Computed values

We ran HSE06 on the (0001) facet of V2WMo2 in R-3m (17.7 Å thick film) and found that its calculated band gap is 0.00 eV. When Sn incorporated on the Se sublattice (site 2 of 3) in wurtzite-stannite Cu2CdSiSe4 (substitution level 1/16) is calculated with r2SCAN, the lattice constant a is 7.896 Å, the lattice constant b is 6.939 Å, the lattice constant c is 6.649 Å, the mean distance from the doped site to its 4 nearest neighbours is 2.623 Å and the change in volume per atom is 1.582 %. We ran PBEsol on the (010) surface of CdAs2 in Pna21 (8.5 Å film) and found that its work function is 4.83 eV. We ran r2SCAN on the neutral C interstitial in Ca2RhPt3 in R-3m (periodic cell with 24 atoms) and found that its largest shift of a host atom is 0.419 Å. We ran r2SCAN on Mn incorporated on the Mo sublattice in TiTaWMo in F-43m (substitution level 1/8) and found that its substitution energy is 0.40 eV. When the (11-20) facet of MoRhCo2 in P3m1 (5.3 Å thick film) is calculated with PBEsol, the density of states within about 0.2 eV of the Fermi level is 1.278 states/eV per atom, the spin polarisation near the Fermi level is -32.29 % and the largest spin moment on one atom is 1.922 μB. When a neutral In vacancy (site 1 of 3) in Sc3In5 in Cmmm (periodic cell with 32 atoms) is calculated with r2SCAN, the mean outward shift of the defect site's first shell of neighbours is -0.054 Å and the largest shift of a host atom is 0.127 Å. When the (110) facet of LuFeNO in P4/mmm (6.9 Å thick film) is calculated with PBEsol+DMFT, the largest lasting moment of a d shell in the paramagnet is 3.812 μB and the largest instantaneous moment of a d shell is 3.843 μB. When MgZn7O8 in Cm is calculated with RS-DDH, the calculated widest gap near the Fermi level is 3.133 eV and the calculated gap between filled and empty levels is 3.133 eV. We ran PBEsol on the (001) facet of Ni8Ga2Sb in C2/m (16.4 Å thick film) and found that its work function is 4.62 eV. We ran HSE06 on a slab model of the (001) surface of RbNaCdO2 (thickness: approx. 7 Å, indexing: ordered cell, substitution: Cs for outermost Rb) and found that its calculated band gap is 2.62 eV. When Hg incorporated on the Ag sublattice (site 2 of 2) in Sc3PdAg3O8 in C2/m (substitution level 1/6) is calculated with PBEsol (remark: doubtful), the net spin moment of the cell is 0.489 μB and the largest spin moment on one atom is 0.126 μB. When Zr substituting for Ta in TaW7 in P4/mmm (1 in 4) is calculated with PET-OMAD-S (machine-learned potential), the substitution energy is 0.59 eV. When W incorporated on the Mo sublattice (site 2 of 4) in a sheet of TiMo4S8Se2 (substitution level 1/8) is calculated with HSE06, the calculated widest gap near the Fermi level is 0.950 eV and the calculated gap between filled and empty levels is 0.274 eV. When CaRh2GaGe in P4/nmm is calculated with PET-OMAD-S (machine-learned potential), the energy of formation is -0.77 eV per atom. When Y4P3Bi in Pm-3m is calculated with LDA (VWN), the calculated band gap is 0.00 eV. When a slab model of the (101) surface of PdAuAl4 (slab thickness ca. 14 Å, Miller indices {111} referred to the underlying cubic lattice) is calculated with r2SCAN, the work function is 4.40 eV. We ran HSE06 on the (110) facet of Ba3Mg4La in P4/mmm (11.7 Å thick film) and found that its density of states within about 0.2 eV of the Fermi level is 0.963 states/eV per atom. When CsRbAuP in Ama2 is calculated with HSE06, the shear modulus (Hill average) is 5.46 GPa, the Young's modulus (Hill average) is 14.90 GPa, the Poisson's ratio (Hill average) is 0.364, the longitudinal speed of sound in a polycrystal is 2.160 km/s, the transverse speed of sound in a polycrystal is 1.000 km/s and the elastic Debye temperature is 103.6 K. We ran MS0 on Bi incorporated on the Mn sublattice in Ge2MnTe4 in R-3m (substitution level 1/4) and found that its density of states within about 0.4 eV of the Fermi level is 0.392 states/eV per atom, its spin polarisation near the Fermi level is 39.93 %, its net spin moment of the cell is 10.39 μB and its largest spin moment on one atom is 3.933 μB. We ran PET-OMat-S (machine-learned potential) on the (11-20) facet of TaNb2C2 in R-3m (6.3 Å thick film) and found that its surface energy is 2.97 J/m². We ran HSE06 on Ni7Cu5 in Pmm2 and found that its calculated band gap is 0.00 eV. We ran PBEsol+DMFT on a sheet of MnNiS4 in C2/m (2 layers) and found that its largest lasting moment of a d shell in the paramagnet is 2.846 μB and its largest instantaneous moment of a d shell is 3.134 μB. We ran r²SCAN+D3(BJ)-ATM on the (11-20) facet of V4InAlC2 in P-6m2 (4.4 Å thick film) and found that its work function is 4.22 eV.